Within r2SCAN, Li3Mo4N16Si4Ti3 (P3m1) is found to have a density ρ of 4.89 g/cc, an energy relative to the most stable decomposition products of 48 meV atom⁻¹, a crystal binding energy relative to isolated atoms of 5.70 eV per atom and a DOS at the Fermi level of 0.16 per eV per atom.

Cu4N20Sc5Zr10 (C2/m) was studied in r2SCAN, where its density ρ equals 5.45 g/cc, its energy relative to the most stable decomposition products equals 87 meV atom⁻¹, its crystal binding energy relative to isolated atoms equals 6.39 eV per atom and its DOS at the Fermi level equals 0.24 per eV per atom.

Within r2SCAN+U, Sr2FeO3F (P4/nmm) is found to have a density ρ of 5.04 g/cc and an energy relative to the most stable decomposition products of 3 meV atom⁻¹.

Within r2SCAN, AuMn2Te6 (Pbca) is found to have a density ρ of 7.14 g/cc, an energy relative to the most stable decomposition products of 47 meV atom⁻¹, a crystal binding energy relative to isolated atoms of 2.86 eV per atom and a DOS at the Fermi level of 0.25 per eV per atom.

Sc4Zr2Cu8Be12Zn3 (I4/mmm) was studied in r2SCAN, where its density ρ equals 5.40 g/cc, its energy relative to the most stable decomposition products equals 18 meV atom⁻¹, its crystal binding energy relative to isolated atoms equals 4.01 eV per atom and its DOS at the Fermi level equals 0.34 per eV per atom.

Within r2SCAN, Ag8Al6F32HfRh (P-1) is found to have a density ρ of 5.25 g/cc, an energy relative to the most stable decomposition products of 64 meV atom⁻¹ and a crystal binding energy relative to isolated atoms of 4.57 eV per atom.

Al5Mn4Sn (P4/nmm) was studied in r2SCAN, where its density ρ equals 4.97 g/cc, its energy relative to the most stable decomposition products equals 61 meV atom⁻¹, its crystal binding energy relative to isolated atoms equals 3.63 eV per atom and its DOS at the Fermi level equals 0.41 per eV per atom.

Within r2SCAN, Ge3Mo3NiSi (R3) is found to have a density ρ of 8.47 g/cc, an energy relative to the most stable decomposition products of 162 meV atom⁻¹, a crystal binding energy relative to isolated atoms of 4.85 eV per atom and a DOS at the Fermi level of 0.49 per eV per atom.

Bi4GeSe7 (P-3m1) was studied in r2SCAN+D4, where its density ρ equals 7.17 g/cc and its energy relative to the most stable decomposition products equals 17 meV atom⁻¹.

Within r2SCAN, spinel magnesium scandium selenide (Fd-3m) is found to have a density ρ of 4.09 g/cc, an energy relative to the most stable decomposition products of -6 meV atom⁻¹ and a crystal binding energy relative to isolated atoms of 4.67 eV per atom.

Within r2SCAN+rVV10, Pb6Ra3Se7Te2 (P-31m) is found to have a density ρ of 7.52 g/cc, an energy relative to the most stable decomposition products of 33 meV atom⁻¹ and a crystal binding energy relative to isolated atoms of 3.77 eV per atom.

H2K2SSe (Pm) was studied in r2SCAN+rVV10, where its density ρ equals 2.23 g/cc, its energy relative to the most stable decomposition products equals 3 meV atom⁻¹ and its crystal binding energy relative to isolated atoms equals 2.92 eV per atom.

BiIn2LaS6 (Pmn2_1) was studied in r2SCAN+rVV10, where its density ρ equals 5.36 g/cc, its energy relative to the most stable decomposition products equals 36 meV atom⁻¹ and its crystal binding energy relative to isolated atoms equals 4.16 eV per atom.

MgN2W (P6_3mc) was studied in r2SCAN, where its density ρ equals 9.17 g/cc and its crystal binding energy relative to isolated atoms equals 5.63 eV per atom.

Within r2SCAN, CrMn5N2 (Cmmm) is found to have a density ρ of 6.17 g/cc, a crystal binding energy relative to isolated atoms of 4.01 eV per atom and a DOS at the Fermi level of 0.409 per eV per atom.

Within r2SCAN+rVV10, PCl3 (Pnma) is found to have a density ρ of 2.10 g/cc, an energy relative to the most stable decomposition products of -96 meV atom⁻¹ and a crystal binding energy relative to isolated atoms of 2.73 eV per atom.